Calculated properties

r²SCAN gives B2 LuIr (No. 221) (remark: doubtful) a density of states within about 0.4 eV of the Fermi energy of 0.278 states/eV per atom.
GGA-PBEsol gives Nb1 O10 Ta3 (No. 6) a crystal density of 6.837 g cm⁻³, an average nearest-neighbor distance of 1.893 Å, a lattice parameter a of 3.887 Å, a unit-cell parameter b of 3.834 Å, a lattice constant c of 12.97 Å and an interaxial angle β in the conventional cell of 90.05 degrees.